Simulation summary

m-HfO2, interstitial Ir atom (Ir_i), charge +2, spin 1/2, about Ci symmetry, nucleus: Hf with 7 O at 2.04 to 2.25 Å and 1 Ir at 2.58 Å, 2.58 Å from the atom with the most spin, mean of 2 alike by r2SCAN on HSE06 geometries (remark: hardly checked against measurements for such a metal; the isotropic part lacks core polarization) -> ¹⁷⁷Hf Fermi contact hyperfine interaction -4.03 MHz, ¹⁷⁷Hf anisotropic hyperfine parameter b (A∥ = a + 2b) 0.49 MHz
ordered Hf0.5Zr0.5O2 (space group Pc), W-vacancy pair (WHf–VO), polar orthorhombic phase, Hf and Zr in alternate (001) planes, charge 0, spin 1, on the O site with 2 Hf and 2 Zr at a mean 2.19 Å, about C1 symmetry, nucleus: Hf with 7 O at 2.05 to 2.25 Å, 3.49 Å from the atom with the most spin by HSE06 (remark: hardly checked against measurements for such a metal; the isotropic part lacks core polarization) -> ¹⁷⁷Hf Fermi contact hyperfine interaction 7.27 MHz, ¹⁷⁷Hf anisotropic hyperfine parameter b (A∥ = a + 2b) 0.40 MHz